Calculations on a Zn atom (bonded to 5 O at 2.00 to 2.17 Å) in amorphous In-Zn oxide (In:Zn = 1:3) (defect-free, quenched sample 3) with r2SCAN (remark: such values missed their lab check; a learned potential made the glass) yield a ⁶⁷Zn quadrupolar coupling constant C_Q of -3.9 MHz and a ηQ of 0.85.

With HSE06 on r²SCAN geometries, we obtain for a Zn atom (bonded to 4 O at 1.93 to 2.01 Å) in underdense amorphous InGaZnO4 of density 5.53 g/cm³ (defect-free, melt-quenched sample 4) (remark: such values missed their lab check; a learned potential made the glass) a ⁶⁷Zn quadrupolar coupling constant C_Q of -17.9 MHz.

Calculations on a Zn atom (neighbours O at 1.93, 1.95, 2.18 and 2.19 Å; H at 1.90 Å; nearest metal In at 2.76 Å; 1.9 Å from the defect) at an O vacancy holding two H (charge +2; as one H on metal and a hydroxyl; the missing O was bonded to 3 In and 1 Zn; nearest metals Zn at 1.9 Å, In at 2.1 Å, In at 2.2 Å, In at 2.4 Å and In at 3.6 Å) in amorphous mixed oxide of indium, gallium and zinc in the atomic proportions 4:1:1 with LAK on r²SCAN geometries (remark: such values missed their lab check; a learned potential made the glass) yield a ⁶⁷Zn quadrupolar coupling constant C_Q of 29.8 MHz and a ηQ of 0.67.

With LAK on r²SCAN geometries, we obtain for a Zn atom (bonded to 3 O; 2.61 Å from the defect) at interstitial H (charge -1; as a hydroxyl; nearest metals In at 2.6 Å, Zn at 2.6 Å, In at 2.7 Å, Zn at 2.7 Å and In at 2.8 Å) in amorphous In-Ga-Zn oxide (In:Ga:Zn = 5:1:6) (remark: such values missed their lab check; a learned potential made the glass; the structure isn't a minimum in HSE06; it may ionize in a larger cell; metals trap two of the electrons, and in HSE06 such forms are almost never as stable as charge +1) a ⁶⁷Zn quadrupolar coupling constant C_Q of 53.7 MHz.

Calculations on a Zn atom (bonded to 4 O at 1.93 to 2.14 Å) in amorphous Ga-Zn-O with Ga:Zn = 1:5 (defect-free, melt-quenched sample 2) with HSE06 on r²SCAN geometries (remark: such values missed their lab check; a learned potential made the glass) yield a ⁶⁷Zn quadrupolar coupling constant C_Q of -21.7 MHz.

With LAK on r²SCAN geometries, we obtain for a Zn atom (bonded to 4 O; 3.37 Å from the defect) at interstitial H (charge -1; as a hydroxyl; nearest metals Ga at 2.3 Å, Zn at 2.4 Å, Zn at 2.5 Å, Zn at 2.5 Å and In at 3.1 Å) in amorphous mixed oxide of indium, gallium and zinc in the atomic proportions 1:1:2 (remark: such values missed their lab check; a learned potential made the glass; it may ionize in a larger cell; metals trap two of the electrons, and in HSE06 such forms are almost never as stable as charge +1) a ⁶⁷Zn quadrupolar coupling constant C_Q of -18.6 MHz.

Calculations on a Zn atom (neighbours O at 1.95, 1.96, 2.04 and 2.17 Å; nearest metal Zn at 2.84 Å; 1.99 Å from the defect) at an O vacancy (charge +2; the missing O was bonded to 1 In, 1 Ga and 1 Zn; nearest metals Zn at 2.0 Å, Ga at 2.5 Å, In at 2.5 Å, Zn at 3.2 Å and Ga at 3.6 Å) in amorphous mixed oxide of indium, gallium and zinc in the atomic proportions 4:2:3 with r2SCAN (remark: such values missed their lab check; a learned potential made the glass) yield a ⁶⁷Zn quadrupolar coupling constant C_Q of 33.3 MHz and a ηQ of 0.52.

Calculations on a Zn atom (bonded to 4 O; 2.25 Å from the defect) at interstitial H (charge -1; as a hydroxyl; nearest metals Zn at 2.3 Å, In at 2.5 Å, In at 2.6 Å, In at 2.8 Å and In at 2.8 Å) in amorphous In-Zn-O with In:Zn = 1:1 with r2SCAN (remark: such values missed their lab check; a learned potential made the glass; metals trap two of the electrons, and in HSE06 such forms are almost never as stable as charge +1; includes a lasting rearrangement of the glass) yield a ⁶⁷Zn quadrupolar coupling constant C_Q of -11.7 MHz and a ηQ of 0.40.